We ran r²SCAN on the V_B–N complex in hafnium diboride (HfB₂) (P6/mmm) (N coordinated by 2 B) (remark: not checked against measurements) and found that its interstitial N–vacancy binding energy without zero-point correction (positive = attractive) is 2.80 eV and its vacancy trapping energy of interstitial nitrogen with zero-point correction (positive when trapping is favorable) is 2.85 eV.